Computed values

At the HSE06 hybrid DFT level, interstitial N in HfSiO4 (I41/amd) (remark: a lower state may be missing; this method missed its lab check on levels) shows a luminescence band width at room temperature for capture of an electron by the defect with charge 0 of 0.90 eV.

According to DD-RSH-CAM, an interstitial Ar atom in Al7BN8 (Cm, No. 8) (ordered phase of the alloy) (remark: the carriers may be the host's own; a lower state may be missing; the guest may have taken a host atom's site; this method missed its lab check on levels) has a luminescence band width at room temperature for capture of an electron by the defect with charge +3 of 0.89 eV.